[r²SCAN+rVV10 with HSE06 band edges] MgCd3Se4 (P-43m, no. 215), V_Mg, in the growth that favours it most: formation energy in the +4 charge state with the Fermi level at the valence band maximum = 2.04 eV, formation energy in the +3 charge state with the Fermi level at the valence band maximum = 1.46 eV, formation energy in the +2 charge state with the Fermi level at the valence band maximum = 1.32 eV, formation energy in the 0 charge state with the Fermi level at the valence band maximum = 2.44 eV, formation energy in the -1 charge state with the Fermi level at the valence band maximum = 2.81 eV, formation energy in the -2 charge state with the Fermi level at the valence band maximum = 4.01 eV
[DFT (r2SCAN)] AlPO4 (P6222), (10-10) surface, ending in half a plane of AlP over 2 O, from the bulk band edges: ionization potential (IP) = 8.28 eV
[r²SCAN with HSE06 band edges] Ga3O3(PO4) (R3m, no. 160), N_O, site 3a at 0 0 0.82, in the growth that favours it most: formation energy in the +1 charge state with the Fermi level at the valence band maximum = 1.53 eV, formation energy in the 0 charge state with the Fermi level at the valence band maximum = 2.79 eV, formation energy in the -1 charge state with the Fermi level at the valence band maximum = 4.75 eV
[DFT (r2SCAN)] delafossite YCuO2(01-15) (R-3m, no. 166), terminated by a half-occupied layer of YO2, with Cu beneath: perpendicular relaxation of the outermost yttrium atoms away from the slab's central plane = -0.28 Å
[r²SCAN with HSE06 band edges] Zn2Si2AsP3 (C2, no. 5), V_P, site 2b at 0 0.74 0.5, in the growth that favours it most: formation energy in the +3 charge state with the Fermi level at the valence band maximum = 1.88 eV, formation energy in the +2 charge state with the Fermi level at the valence band maximum = 1.74 eV, formation energy in the +1 charge state with the Fermi level at the valence band maximum = 1.56 eV, formation energy in the 0 charge state with the Fermi level at the valence band maximum = 2.47 eV, formation energy in the -1 charge state with the Fermi level at the valence band maximum = 3.52 eV, formation energy in the -2 charge state with the Fermi level at the valence band maximum = 5.68 eV
[hybrid DFT (HSE06)] spinel MgSc2Se4 (Fd-3m), (110) surface, ending in half a plane of Se over half a plane of Sc, half a plane of Se and MgScSe2, from the bulk band edges: ionization potential (IP) = 6.44 eV
[r²SCAN+rVV10] stannite-type Cu2ZnGeTe4(112), terminated by 2 Te, with 2 Te and Cu2ZnGe beneath: WF = 5.68 eV
[r²SCAN with HSE06 band edges] PbB4O7 (lead tetraborate) (Pmn21, no. 31), Bi_Pb, in the growth that favours it most (remark: further charges may be stable): energy of defect formation with the Fermi level at the gap centre = 0.37 eV
[DFT (r2SCAN)] Sc5Sn3 (P63/mcm), (0001) surface, ending in 2 Sc over Sc3Sn3 and, on the other side, ending in Sc3Sn3 over 2 Sc: γ_avg = 1.23 J/m², isotropic part of the mean tensile surface stress = 0.3 N/m
[DD-RSH-CAM] GeAt4O12 (P-1), O vacancy, site 2i at 0.16 0.24 0.88 (remark: further charges may be stable): transition level (0/+2) above Ev = 1.70 eV, transition level (0/+2) below Ec = 2.40 eV
[r²SCAN+rVV10] YSe3 (Cmcm, no. 63): E_exf per unit area = 23.2 meV Å⁻², energy of exfoliation = 44 meV per atom, N(EF) of the monolayer = 0.16 per eV per atom, monolayer work function = 5.61 eV, layer thickness d (between outermost atomic centres) = 8.63 Å
[r²SCAN+rVV10 with HSE06 band edges] zinc-blende indium monophosphide, Sn_P, in the growth that favours it most: formation energy in the +1 charge state with the Fermi level at the valence band maximum = 1.13 eV, formation energy in the 0 charge state with the Fermi level at the valence band maximum = 1.41 eV, formation energy in the -1 charge state with the Fermi level at the valence band maximum = 2.09 eV
[DFT (r2SCAN)] Ba6PtRu2O12Cl2(0001) (P-3m1, no. 164), Cl-terminated, with Ba beneath: perpendicular relaxation of the outermost chlorine atoms away from the slab's central plane = -0.03 Å
[hybrid DFT (HSE06)] GdPSe2S2 (P-1, no. 2): calculated monolayer energy gap = 2.98 eV
[r²SCAN with HSE06 band edges] Hf2ON2 (P1, no. 1), V_N, site 1a at 0.98 0.2 0.92 (remark: further charges may be stable): triple donor level (+2/+3) above Ev = 1.24 eV, triple donor level (+2/+3) below Ec = 1.92 eV, double donor level (+1/+2) above Ev = 1.86 eV, double donor level (+1/+2) below Ec = 1.31 eV
[r²SCAN with HSE06 band edges] Cu2CdSiSe4 (Pmn21, no. 31), V_Se, site 4b at 0.23 0.16 0.64, in the growth that favours it most: energy of defect formation with the Fermi level at the gap centre = 1.97 eV